Computed values

| crystal | symmetry | functional | Fermi-level density of states [per eV per atom] |
|---|---|---|---|
| orthorhombic Zr3NiIr2GaAl2 | No. 38 | r²SCAN | 0.41 |
| MgCu2Al5 | Immm | r²SCAN | 0.25 |
| orthorhombic Ca4PtGa3 | No. 25 | r²SCAN | 0.56 |
| cubic La3TlC | No. 221 | r²SCAN | 0.55 |
| tetragonal NdScGe | No. 139 | r²SCAN | 0.49 |
| hexagonal Sr6PdSb2 | No. 189 | r2SCAN+rVV10 | 0.40 |
| Pd3AuBi | P21/m | r²SCAN | 0.43 |
| monoclinic Sr2Au7Ga2 | No. 12 | r²SCAN | 0.38 |
| tetragonal Cu5ZnGa2 | No. 139 | r²SCAN | 0.26 |
| orthorhombic CaNiPdAl5 | No. 44 | r²SCAN | 0.31 |
| monoclinic Ca3ZrNb2N6 | No. 12 | r²SCAN | 0.31 |
| orthorhombic Y2CoPdGe4 | No. 38 | r²SCAN | 0.38 |
| rhombohedral Ca4PtAu2 | No. 166 | r²SCAN | 0.57 |
| tetragonal Ca5AuSi2 | No. 140 | r²SCAN | 0.50 |
| tetragonal Ti3Ni2Ru | No. 123 | r²SCAN | 0.84 |
| tetragonal BaAg2BSe4 | No. 121 | r²SCAN | 0.47 |
| tetragonal Mg3Pd4Zn4 | No. 139 | r²SCAN | 0.32 |
| cubic Rh7Ga | No. 225 | r²SCAN | 0.91 |
| Sc2Zr4N3S3 | C2/c | r²SCAN | 0.37 |
| tetragonal MoPt9In2 | No. 123 | r²SCAN | 0.44 |
| tetragonal MnIr2Pt | No. 123 | r²SCAN | 0.68 |
| monoclinic ZrTi4Co | No. 12 | r²SCAN | 0.85 |
| PrCo2Al8 | Pbam | r²SCAN | 0.36 |
| ScRuCuGa | F-43m | r²SCAN | 0.53 |